Simulation summary

r2SCAN gives cerium replacing indium in rhombohedral indium gallium zinc oxide (R3m, #160) a net atomic charge of Ce from Bader analysis, defect charge state +1 of 2.40 e.

r2SCAN predicts that cerium replacing silicon in quartz (silica) (P3$_2$21, #154) has a net atomic charge of Ce from Bader analysis, defect charge state +2 of 2.46 e, a net atomic charge of Ce from Bader analysis, defect charge state +1 of 2.47 e, a net atomic charge of Ce from Bader analysis, defect charge state 0 of 2.46 e and a net atomic charge of Ce from Bader analysis, defect charge state -1 of 2.15 e.

r2SCAN predicts that cerium replacing hafnium in ferroelectric orthorhombic hafnium oxide has a net atomic charge of Ce from Bader analysis, defect charge state 0 of 2.41 e, a net atomic charge of Ce from Bader analysis, defect charge state -1 of 2.13 e and a net atomic charge of Ce from Bader analysis, defect charge state -2 of 2.03 e.

r2SCAN gives cerium replacing silicon in zinc-blende GeSi a net atomic charge of Ce from Bader analysis, defect charge state +1 of 1.40 e and a net atomic charge of Ce from Bader analysis, defect charge state -1 of 1.45 e.

r2SCAN gives Ce on La's site in hexagonal La2O3 (P-3m1) (remark: may be far off, from a poor partition) a net atomic charge of Ce from Bader analysis, defect charge state +1 of 2.35 e and a net atomic charge of Ce from Bader analysis, defect charge state 0 of 2.07 e.